MoNTa in #129, Sc on the Ta site, 1 out of 8 by r2SCAN → D(E) averaged from about 0.4 eV below to about 0.4 eV above E_F 0.251 states/eV per atom
Mn2CuAs2O8 in P-1, (001) surface, 12.3 Å film by HSE06 → largest on-site spin moment 4.355 μ_B
CoGeZr in #129, (001) surface, thickness t = 12.8 Å by LDA → D(E) averaged from about 0.2 eV below to about 0.2 eV above E_F 0.828 states/eV per atom
Ag2In3La3Rh in #189, (10-10) surface, thickness t = 6.5 Å by r2SCAN → surface energy σ 0.89 J/m2
IrNiY2 in #123 by PBEsol → D(E) averaged from about 0.4 eV below to about 0.4 eV above E_F 0.538 states/eV per atom
Mg4AuSn in R-3m, neutral O interstitial, 24-atom cell, from the pure elements by PBEsol (remark: doubtful) → E_form -2.80 eV
Cd3Mg3S5Te in #8 by PBEsol+D3 → calculated widest gap in the density of states around E_F 1.177 eV, calculated HOMO-LUMO gap 1.177 eV
Cd2HgMgTe4 in #121, Ga on the Hg site, 1 out of 4 by MS0 (remark: doubtful: the moment doesn't fit the electron count, so bands are partly filled on this k-mesh) → calculated widest gap in the density of states around E_F 0.784 eV, calculated HOMO-LUMO gap 0.000 eV
BaO6RuV in #149, (11-20) surface, thickness t = 10.2 Å by HSE06 (remark: not the ground state) → electron affinity (EA) 4.36 eV
AlAsGa2P2 in #156, C on the P site (site 3 of 4), 1 out of 12 by PBEsol (remark: doubtful) → energy of substitution 2.83 eV
As5Sc4Ti, (100) thin film, ≈8-Å-thick layer, film plane {310} in the underlying cubic frame by HSE12s → calculated electronic band gap 0.00 eV
BaCu2Al in R-3m by r²SCAN+SOC → calculated electronic band gap 0.00 eV
Al8As2Bi2NPSb2 in #6 by HSE06 (remark: doubtful: the cells may differ in a second way, such as a distortion that only some of them made, so their differences needn't come from the stated change) → calculated electronic band gap 0.43 eV
SZr2 in #164, (11-20) surface, thickness t = 3.5 Å by HISS (remark: doubtful: it includes the strain energy of another functional's geometry) → surface energy σ 1.83 J/m2
Ta3Nb2TiC6 in P1, neutral C vacancy (site 5 of 6), 24-atom cell by r²SCAN+SOC → D(E) averaged from about 0.4 eV below to about 0.4 eV above E_F 0.317 states/eV per atom
Fe6V7 in #166, (10-11) surface, thickness t = 11.9 Å by PET-OMat-S (machine-learned potential) → surface energy σ 2.68 J/m2